Simulation summary

formula  symmetry  case  method  remark  result
normal spinel MgAl2O4  -  W at an interstitial site (W_{i})  DD-RSH-CAM  a lower state may be missing; this method missed its lab check on levels  full width at half maximum of the emission band at 300 K for electron capture at charge +4 0.84 eV
Ga7AlAs8  F-43m  Au at the Ga position (Au_{Ga}), an ordered alloy, on the 4a site with 4 As neighbours at a mean 2.46 Å  HSE06  may be too deep  emission FWHM at 300 K for hole capture in charge state -2 0.19 eV